Simulation summary

According to r2SCAN meta-GGA, a Ti3GaN(100) slab [#127] (11.3 Å film) has a density of states within about 0.2 eV of the Fermi level of 0.910 states/eV per atom. At the TASK level, a CeRu2P2(100) slab [#139] (4.0 Å film) shows a density of states within about 0.2 eV of the Fermi level of 0.789 states/eV per atom. According to HSE06 hybrid DFT, a L12 VPd3(111) slab (11.1 Å film) has a density of states within about 0.2 eV of the Fermi level of 0.380 states/eV per atom, a spin polarisation near the Fermi level of 5.76 % and a largest spin moment on one atom of 2.186 μB. According to DFT-LDA, a MoCu(101) slab [#123] (8.7 Å film) has a density of states within about 0.2 eV of the Fermi level of 0.814 states/eV per atom.